Calculated properties

According to PET-OMat-S+D3(BJ) (machine-learned potential), CsK2RbI2Br2 (I-4m2) has a shear modulus (VRH average) of 5.78 GPa, an E_Hill of 14.96 GPa, a highest Gamma-point phonon wavenumber of the calculated cell of 131.1 cm-1, an excess enthalpy over a mechanical mixture of I4/mmm CsRb3I2Br2 and I4/mmm CsK3I2Br2 of -2.143 meV/atom, an isotropic Poisson ratio (VRH) of 0.294 and an isotropic aggregate VP of 2.461 km/s. According to r2SCAN, Mg2AgLa (Fm-3m, no. 225) has an isotropic Poisson ratio (VRH) of 0.336, an isotropic aggregate VP of 3.671 km/s, a S-wave velocity of the polycrystalline material of 1.826 km/s and a ΘD (elastic) of 212.5 K. At the PBE level, HfMn2 (P63/mmc, no. 194) shows an electronic DOS in a window of about ±0.4 eV centered on the Fermi energy of 1.211 states/eV per atom, a spin polarization near the Fermi level of 15.50 % and a largest atomic spin magnetic moment of 0.886 μB. According to PBEsol, a neutral In-on-Ga antisite (site 1 of 4) in InGaN2 (P3m1) (48-atom cell, from the pure elements) has an E_f of 0.9 eV.